Simulation summary

YBiFe2O6 (R3) by r2SCAN+U shifted to the HSE06 gap -> refractive index at long wavelengths 2.34, electronic permittivity 5.48, refractive index at 589 nm 2.46, birefringence at long wavelengths 0.079, birefringence at 589 nm 0.097, Abbe number 14
Na3Cr3USe8 (R-3m) by r2SCAN shifted to the HSE06 gap -> refractive index at long wavelengths 2.75, electronic permittivity 7.55, refractive index at 589 nm 3.12, birefringence at long wavelengths 0.452, birefringence at 589 nm 0.768, onset of direct absorption at 1 per μm 1.55 eV
LaCe(AsO4)2 (I-4m2) by r2SCAN+U shifted to the HSE06 gap -> refractive index at long wavelengths 1.78, electronic permittivity 3.16, refractive index at 589 nm 1.80, birefringence at long wavelengths 0.072, birefringence at 589 nm 0.074, Abbe number 57
C14H34N12O12S4 (P-1) by r2SCAN+rVV10 shifted to the HSE06 gap -> refractive index at long wavelengths 1.66, electronic permittivity 2.77, refractive index at 589 nm 1.69, birefringence at long wavelengths 0.218, birefringence at 589 nm 0.239, Abbe number 37
ordered OsAs1.5P0.5 (Pm) by r2SCAN shifted to the HSE06 gap -> refractive index at long wavelengths 3.95, electronic permittivity 15.6, refractive index at 589 nm 4.57, birefringence at long wavelengths 0.487, birefringence at 589 nm 0.469, onset of direct absorption at 1 per μm 1.63 eV
Li4ZnNpO6 (C2) by r2SCAN shifted to the HSE06 gap -> refractive index at long wavelengths 1.99, electronic permittivity 3.96, refractive index at 589 nm 2.04, birefringence at long wavelengths 0.070, birefringence at 589 nm 0.077, Abbe number 29
K2RuOF4 (Pbam) by r2SCAN shifted to the HSE06 gap -> refractive index at long wavelengths 2.15, electronic permittivity 4.62, refractive index at 589 nm 2.58, birefringence at long wavelengths 1.426, birefringence at 589 nm 2.284, onset of direct absorption at 1 per μm 2.82 eV
Sr2Sb2O2S3 (C2/m) by r2SCAN shifted to the HSE06 gap -> refractive index at long wavelengths 2.86, electronic permittivity 8.16, refractive index at 589 nm 3.39, birefringence at long wavelengths 1.018, birefringence at 589 nm 1.770, onset of direct absorption at 1 per μm 1.77 eV